Computed values

formula  system  method  remark  N 1s core ionization energy (relative to the vacuum level of the surface with no adsorbate, calibrated using one experimental peak) [eV]  ΔBE(N 1s) vs. the substrate peak [eV]
β-Si$_{3}$N$_{4}$(0001) (6.0 NH$_{2}$/nm², 6.0 NH/nm²)  N atom (in H5N2Si; bonded to H, N and Si; accepting an H bond from N) of the adsorbed product of the step N-SiH2Cl* + N2H4 → N-SiH2(NHNH2)* + HCl (earlier: SiH2Cl2 binds at N-H and loses Cl as HCl), adsorbed at an areal density of 0.67/nm²  PBEsol ΔSCF on r2SCAN+rVV10 geometries  its lab check passed, but had no case like this; the product may have lower forms  403.57  3.01